* AlCuSe4Sn (No. 82), +2% (001) biaxial strain: DFT-r2SCAN lowest zone-centre optic mode frequency (negative when imaginary) 65.85 1/cm
* Ag3CuNi (No. 8), under 8 GPa pressure: DFT-r2SCAN lowest zone-centre optic mode frequency (negative when imaginary) 114.1 1/cm